First-principles data

## LaLu3S6 [P21/m, #11]
r2SCAN+SOC results
valence spin splitting: 0.00 meV
valence spin splitting coefficient α: 0.00 eV Å
conduction spin splitting: 0.00 meV
conduction spin splitting coefficient α: 0.00 eV Å

## K3Bi2ScTe6 [C2/m]
r2SCAN+SOC results
valence spin splitting: 0.00 meV
valence spin splitting coefficient α: 0.00 eV Å
conduction spin splitting: 0.00 meV
conduction spin splitting coefficient α: 0.00 eV Å

## LiBi3S5 [C2/m, #12]
r2SCAN+SOC results
valence spin splitting: 0.00 meV
valence spin splitting coefficient α: 0.00 eV Å
conduction spin splitting: 0.00 meV
conduction spin splitting coefficient α: 0.00 eV Å

## FrCu2ICl2 [P21/m, #11]
r2SCAN+SOC results
valence spin splitting: 0.00 meV
valence spin splitting coefficient α: 0.00 eV Å
conduction spin splitting: 0.00 meV
conduction spin splitting coefficient α: 0.00 eV Å

## LiAcI4 [C2/m, #12]
r2SCAN+SOC results
valence spin splitting: 0.00 meV
valence spin splitting coefficient α: 0.00 eV Å
conduction spin splitting: 0.00 meV
conduction spin splitting coefficient α: 0.00 eV Å

## Ba3Sc2O5F2 [I4/mmm, #139]
r2SCAN+SOC results
valence spin splitting: 0.00 meV
valence spin splitting coefficient α: 0.00 eV Å
conduction spin splitting: 0.00 meV
conduction spin splitting coefficient α: 0.00 eV Å

## PbMoO3(SeO3) [P-1, #2]
r2SCAN+SOC results
valence spin splitting: 0.00 meV
valence spin splitting coefficient α: 0.00 eV Å
conduction spin splitting: 0.00 meV
conduction spin splitting coefficient α: 0.00 eV Å

## ZnAu2O4 [I41/a]
r2SCAN+SOC results
valence spin splitting: 0.00 meV
valence spin splitting coefficient α: 0.00 eV Å
conduction spin splitting: 0.00 meV
conduction spin splitting coefficient α: 0.00 eV Å

## AlS [C2/m, #12]
r2SCAN+SOC results
valence spin splitting: 0.00 meV
valence spin splitting coefficient α: 0.00 eV Å
conduction spin splitting: 0.00 meV
conduction spin splitting coefficient α: 0.00 eV Å

## Na4Sc3AsS8 [R-3m, #166]
r2SCAN+SOC results
valence spin splitting: 0.00 meV
valence spin splitting coefficient α: 0.00 eV Å
conduction spin splitting: 0.00 meV
conduction spin splitting coefficient α: 0.00 eV Å

## C6H5NO5S [P-1, #2]
r2SCAN+SOC results
valence spin splitting: 0.00 meV
valence spin splitting coefficient α: 0.00 eV Å
conduction spin splitting: 0.00 meV
conduction spin splitting coefficient α: 0.00 eV Å

## KMgInP2 [C2/m, #12]
r2SCAN+SOC results
valence spin splitting: 0.00 meV
valence spin splitting coefficient α: 0.00 eV Å
conduction spin splitting: 0.00 meV
conduction spin splitting coefficient α: 0.00 eV Å

## CsBH4 [P42/nmc, #137]
r2SCAN+SOC results
valence spin splitting: 0.00 meV
valence spin splitting coefficient α: 0.00 eV Å
conduction spin splitting: 0.00 meV
conduction spin splitting coefficient α: 0.00 eV Å

## NaSi2BO6 [C2/c, #15]
r2SCAN+SOC results
valence spin splitting: 0.00 meV
valence spin splitting coefficient α: 0.00 eV Å
conduction spin splitting: 0.00 meV
conduction spin splitting coefficient α: 0.00 eV Å

## AgIrBr4 [C2/m, #12]
r2SCAN+SOC results
valence spin splitting: 0.00 meV
valence spin splitting coefficient α: 0.00 eV Å
conduction spin splitting: 0.00 meV
conduction spin splitting coefficient α: 0.00 eV Å

## ZnIr2Te4 [Fd-3m, #227]
r2SCAN+SOC results
valence spin splitting: 0.00 meV
valence spin splitting coefficient α: 0.00 eV Å
conduction spin splitting: 0.00 meV
conduction spin splitting coefficient α: 0.00 eV Å

## Tl3YSc2Te6 [C2/m, #12]
r2SCAN+SOC results
valence spin splitting: 0.00 meV
valence spin splitting coefficient α: 0.00 eV Å
conduction spin splitting: 0.00 meV
conduction spin splitting coefficient α: 0.00 eV Å

## AgCd2IO6 [R3]
r2SCAN+SOC results
valence spin splitting: 56 meV
conduction spin splitting: 0.00 meV

## Si19Te8 [R3c]
r2SCAN+SOC results
valence spin splitting: 15 meV
valence spin splitting coefficient α: 0.20 eV Å
conduction spin splitting: 0.00 meV
conduction spin splitting coefficient α: 0.12 eV Å

## K3AsO3S [R3c, #161]
r2SCAN+SOC results
valence spin splitting: 0.00 meV
conduction spin splitting: 0.00 meV

## Ca2ThH8 [Immm, #71]
r2SCAN+SOC results
valence spin splitting: 0.00 meV
valence spin splitting coefficient α: 0.00 eV Å
conduction spin splitting: 0.00 meV
conduction spin splitting coefficient α: 0.00 eV Å

## CsAg2BrCl2 [P21/m]
r2SCAN+SOC results
valence spin splitting: 0.00 meV
valence spin splitting coefficient α: 0.00 eV Å
conduction spin splitting: 0.00 meV
conduction spin splitting coefficient α: 0.00 eV Å

## C9H14ClNO4 [P-1, #2]
r2SCAN+SOC results
valence spin splitting: 0.00 meV
valence spin splitting coefficient α: 0.00 eV Å
conduction spin splitting: 0.00 meV
conduction spin splitting coefficient α: 0.00 eV Å

## Ti2NiPdGe2 [Pm, #6]
r2SCAN+SOC results
valence spin splitting: 0.00 meV
conduction spin splitting: 0.00 meV

## C16H11Cl2NOS [P-1, #2]
r2SCAN+SOC results
valence spin splitting: 0.00 meV
valence spin splitting coefficient α: 0.00 eV Å
conduction spin splitting: 0.00 meV
conduction spin splitting coefficient α: 0.00 eV Å

## Cs2Li2TiSe4 [C222, #21]
r2SCAN+SOC results
valence spin splitting: 0.00 meV
valence spin splitting coefficient α: 0.06 eV Å
conduction spin splitting: 0.00 meV

## SrLaInO4 [Pca21, #29]
r2SCAN+SOC results
valence spin splitting: 0.00 meV
conduction spin splitting: 0.00 meV

## KCd(NO2)3 [R3, #146]
r2SCAN+SOC results
valence spin splitting: 0.00 meV
conduction spin splitting: 1 meV

## Sr2Ag2ZrS5 [C2/m, #12]
r2SCAN+SOC results
valence spin splitting: 0.00 meV
valence spin splitting coefficient α: 0.00 eV Å
conduction spin splitting: 0.00 meV
conduction spin splitting coefficient α: 0.00 eV Å

## Cs2RaNb2O7 [C2/m, #12]
r2SCAN+SOC results
valence spin splitting: 0.00 meV
valence spin splitting coefficient α: 0.00 eV Å
conduction spin splitting: 0.00 meV
conduction spin splitting coefficient α: 0.00 eV Å

## Ca(BF4)2 [C2/m, #12]
r2SCAN+SOC results
valence spin splitting: 0.00 meV
valence spin splitting coefficient α: 0.00 eV Å
conduction spin splitting: 0.00 meV
conduction spin splitting coefficient α: 0.00 eV Å

## Sr2SiSe2S2 [P21/m, #11]
r2SCAN+SOC results
valence spin splitting: 0.00 meV
valence spin splitting coefficient α: 0.00 eV Å
conduction spin splitting: 0.00 meV
conduction spin splitting coefficient α: 0.00 eV Å